First-principles data

Calculations on a vanadium dopant on a Si site in β-SiC (most stable geometry for each charge state) with r²SCAN (remark: not checked against measurements) yield a lowest eigenvalue of the elastic dipole tensor in charge state 0 (positive for lattice expansion) of 4.5 eV, an intermediate principal elastic dipole component, charge 0 (sign convention: positive = expansive) of 4.5 eV and a highest principal component of the elastic dipole tensor, P_max (charge state 0, positive for expansion of the host) of 7.0 eV.

Calculations on N on O's site next to Y on Hf's site in HfSiO4 (space group I41/amd) (in its lowest form at each charge) with DD-r2SCAN (remark: the pair may not be bound; the supercell may bias an open shell's anisotropy; not checked against measurements) yield a lowest diagonal component of the elastic dipole tensor in its principal axes, for charge state -1 and a Fermi level at the valence band edge (positive if it swells the crystal) of 15.3 eV, an intermediate principal value of the force dipole tensor (elastic dipole, positive for dilation of the crystal) in the -1 charge state, EF at the valence band top of 17.6 eV and a P_max(q = -1, EF = E_VBM), largest eigenvalue of the elastic dipole tensor (positive = expansion) of 21.0 eV.

Calculations on the complex formed by a Lu dopant on a Hf site and an Y dopant on a Hf site in monoclinic HfO2 (space group No. 14) (most stable geometry for each charge state) with HSE06 (remark: not checked against measurements) yield a lowest eigenvalue of the elastic dipole tensor in charge state 0 (positive for lattice expansion) of 7.4 eV, an intermediate principal elastic dipole component, charge 0 (sign convention: positive = expansive) of 17.3 eV and a highest principal component of the elastic dipole tensor, P_max (charge state 0, positive for expansion of the host) of 23.6 eV.